First-principles data

Calculations on BaEuF4 [I41/amd] with r2SCAN meta-GGA yield a formation enthalpy of -4.12 eV per atom.
With Boltzmann equation in r2SCAN+rVV10, we obtain for CuCdAlTe3 [Cm] a Wigner coherence term as a fraction of the total lattice thermal conductivity at room temperature (r2SCAN, Boltzmann transport) of 0.98 %, a lattice thermal conductivity anisotropy ratio κ_max/κ_min at room temperature (BTE, r2SCAN) of 1.27, a minimum over directions of the lattice thermal conductivity κl at room temperature from r2SCAN Boltzmann transport of 5.00 W m-1 K-1, an average frequency-normalised phonon linewidth at room temperature (Boltzmann transport, r2SCAN) of 1.46 % and an isotropic average of the lattice thermal conductivity tensor at room temperature (Boltzmann transport, r2SCAN meta-GGA) of 5.54 W m-1 K-1.
With r2SCAN meta-GGA, we obtain for monoclinic Be₂Zn₃S₅(101̄) [P2₁, #4] a surface energy γ of 0.51 J/m^2.
Calculations on TlCuO [P41] with HSE06 hybrid DFT yield a calculated minimum direct band gap of 1.98 eV, a calculated band gap with SOC of 1.40 eV, a volumetric mass density of 7.23 g/cm3 and a decomposition energy (negative if stable) of 9 meV per atom.
Calculations on α-TiNI with rev-vdW-DF2 yield a volumetric mass density of 5.01 g/cm3 and a decomposition energy (negative if stable) of 30 meV per atom.
Calculations on orthorhombic CrF₂ [Pbca, #61] with HSE06 hybrid DFT yield a HSE06 BTE mean free path Λ50 at 50% thermal conductivity accumulation at room temperature of 6.9 nm and a relative contribution of four-phonon processes to the scattering of heat-carrying modes at room temperature, from the Boltzmann transport equation with HSE06 of 17.4 %.
Calculations on trigonal BaSi₂ with r2SCAN+rVV10 yield a modulus of rigidity of 43 GPa and an elastic modulus (E) of 104 GPa.
With r2SCANh, we obtain for tetragonal Zn₃Si₂P₆H₄ [I4̄2d, #122] a formation enthalpy of -0.27 eV per atom.
With perturbation theory (r2SCAN), we obtain for tetragonal Pb₄SrSe₅ [P4/mmm, #123] a clamped-ion permittivity ε∞ used for AMSET transport calculations of 13.9.
With r2SCAN+U, we obtain for monoclinic FeAgGe₂O₆ [C2/c, #15] a calculated minimum direct band gap of 2.22 eV.
With r2SCAN meta-GGA, we obtain for orthorhombic Be₂B₂O₅ [Pbcn, #60] a bulk elastic modulus of 181 GPa.
Calculations on triclinic SnYCsS₄ [P1̄, #2] with HSEsol yield a calculated minimum direct band gap of 2.69 eV, a calculated band gap with SOC of 2.50 eV, a volumetric mass density of 3.70 g/cm3 and a decomposition energy (negative if stable) of 3 meV per atom.
With r2SCAN meta-GGA, we obtain for hexagonal Rb₂Si₄O₉ [P6₃/m, #176] a formation enthalpy of -2.85 eV per atom. Experimentally, Rb2Si4O9 (phase not stated) has a formation enthalpy of -1030 kcal/mol (298 K).
With r2SCAN meta-GGA, we obtain for orthorhombic TlHfO₅As [Pna2₁, #33] a volumetric mass density of 6.76 g/cm3, a decomposition energy (negative if stable) of -17 meV per atom and a cohesive energy of the solid of 5.42 eV per atom.
Calculations on rhombohedral Sn₁₉Zn₄Sr₃Ba [R3, #146] with r2SCAN+rVV10 yield a net spin moment of 0.00 μB per atom.
Calculations on cubic BiIrZr [F4̄3m, #216] with r2SCAN+rVV10 yield a volume of 22.1 Å³ per atom.
With r2SCAN+rVV10, we obtain for Pb5InTe4 [I4/mmm] a volumetric mass density of 8.28 g/cm3, a decomposition energy (negative if stable) of 80 meV per atom, a cohesive energy of the solid of 3.13 eV per atom and a N(EF) of 0.35 per eV per atom.
With r2SCAN+rVV10, we obtain for monoclinic IrRhSe₃(001) [P2₁/c, #14] an ionization energy of 4.89 eV.
With the Boltzmann equation for a metal (on r2SCAN's electron-phonon coupling, with PBEsol's spin-orbit correction), we obtain for TaB [I41/amd] (spin-orbit: if heavy) an intrinsic (phonon-limited) resistivity ρ at room temperature of 15.97 μΩ·cm, a lowest principal value of ρe-ph at room temperature from r2SCAN with any correction for spin-orbit interaction of 15.66 μΩ·cm, a resistivity anisotropy ρ_max/ρ_min (r2SCAN, with any spin-orbit correction) of 1.03, a r2SCAN electron mean free path at room temperature, including any spin-orbit correction of 12.2 nm, a r2SCAN Drude scattering time τ of electrons at room temperature, including any SOC correction of 18.3 fs and an electrical resistivity of a square nanowire 8 nm wide at room temperature (r2SCAN, with any SOC correction) of 31.8 μΩ·cm. In experiments on TaB (orthorhombic, Cmcm), the resistivity is 100 μΩ cm (298 K).
Calculations on KLa2Ga3Ge5As4O2 [P2/m] with HSE06 hybrid DFT yield a formation enthalpy of -1.04 eV per atom.
Calculations on monoclinic Cd₂BiSbI₄ [P2/m, #10] (temperature: 600, bands: hse06, carriers: electrons, doping: 19) with r2SCAN's bands fitted to HSE06's (with spin-orbit coupling) yield a SOC-included HSE06 gap of the input bands of 0.52 eV.
Calculations on cubic Co₂FeTi [Fm3̄m, #225] with r2SCAN meta-GGA yield a volume of 12.3 Å³ per atom.
Calculations on tetragonal Al₄InTl₄CsGe₅O₂₀ [P4̄, #81] with HSE06 hybrid DFT yield a volume of 19.2 Å³ per atom.
With r2SCAN meta-GGA, we obtain for tetragonal Al₂NbTi [P4/mmm, #123] (spin-orbit: if heavy) a logarithmic average phonon frequency ω_log in r2SCAN, including any spin-orbit correction of 16.3 meV, a r2SCAN London penetration depth λL in the clean limit, including any SOC correction of 46 nm, a clean-limit coherence length (r2SCAN, with any SOC correction) of 448 nm, a r2SCAN pairing gap variation over the Fermi surface, with spin-orbit correction if any of 175 %, a λ⟨ω²⟩ (r2SCAN, with any SOC correction) of 246 meV² and a Jd (clean limit) of 11 MA/cm².
Calculations on rhombohedral InPt₂Fe₆LaSb₂₄ [R3̄, #148] (element: In) with r2SCAN, harmonic yield a minimum optical phonon frequency at q = 0 (r2SCAN, imaginary given as negative) of 27 1/cm, a maximum Γ-point phonon frequency ω_max (r²SCAN, no non-analytic term correction) of 288 1/cm, a lowest phonon frequency at cell-doubling wave vectors from r2SCAN (negative values denote imaginary modes) of 22 1/cm, a r2SCAN imaginary soft-mode frequency (most negative value, 0 if none) of 0 1/cm, an ω_max (r2SCAN) of 297 1/cm and an average phonon frequency ⟨ω⟩ calculated with r2SCAN of 148 1/cm.
With r2SCAN meta-GGA, we obtain for tetragonal SnZnRu₄V₂(201) [P4/mmm, #123] a work function of 4.35 eV.
With r2SCAN meta-GGA, we obtain for orthorhombic NiCs₆As₂ [Cmcm, #63] an rms electron velocity at the Fermi level of 3.70 10⁵ m/s and a plasma frequency anisotropy ωp,mid/ωp,min of 4.5.
Calculations on trigonal Be₂₅MgTe₂₆ [P3, #143] with r2SCAN meta-GGA yield a volumetric mass density of 4.95 g/cm3, a decomposition energy (negative if stable) of 16 meV per atom and a cohesive energy of the solid of 3.47 eV per atom.
With r2SCAN meta-GGA, we obtain for orthorhombic Hf₃LuC₄(201) [Cmmm, #65] a surface energy γ of 1.79 J/m^2.
With r2SCAN+rVV10, we obtain for rhombohedral HfAs₂S₂(0001) [R3̄m, #166] a surface energy γ of 0.14 J/m^2.
Calculations on tetragonal Be₂GeO₄ [I4̄2d, #122] (temperature: 300) with r2SCAN meta-GGA yield a lattice thermal conductivity along the most conductive direction at room temperature (BTE, r2SCAN) of 49.61 W m-1 K-1, a Tr(κL)/3 of the isotopically pure material at room temperature (BTE, r2SCAN functional) of 53.40 W m-1 K-1, a proportion of heat-carrying phonon scattering due to four-phonon interactions in an r2SCAN BTE calculation at room temperature of 2.0 %, a phonon mean free path at 50% cumulative lattice thermal conductivity at room temperature (BTE, r2SCAN) of 122.2 nm, an a-axis lattice thermal conductivity at room temperature (r2SCAN, phonon BTE) of 49.61 W m-1 K-1 and a κ_lat,b (300 K, BTE, r2SCAN) of 49.61 W m-1 K-1.
Calculations on cubic TcMo₂W(211) [Fm3̄m, #225] with r2SCAN meta-GGA yield a work function of 4.21 eV.